First-principles data

r²SCAN on r²SCAN+rVV10 geometries gives intact adsorbed Hf(OtBu)4 on bare Cu(111) surface (θ = 0.67 nm⁻²) a work function after adsorption of 3.72 eV.
r²SCAN on r²SCAN+rVV10 geometries predicts that reacted dicobalt hexacarbonyl tert-butylacetylene (split into C12H9Co2O6 (on O and Ru) and H (on Ru)) on Ru(0001), with a quarter layer of O in hcp hollows (2×2) (coverage 0.57 per nm²) (remark: other products may be lower) has a work function after adsorption of 5.28 eV.
r²SCAN on r²SCAN+rVV10 geometries predicts that reacted HfCp(NMe2)3 (turned into C11H24HfN3 (with H from the slab, with no bond to the surface)) on TiN(111) with a mixed O/OH termination (O:OH = 2:1) filling all sites of the next N layer (θ = 0.62 nm⁻²) (remark: an idealized termination; other products may be lower) has a work function after adsorption of 2.11 eV.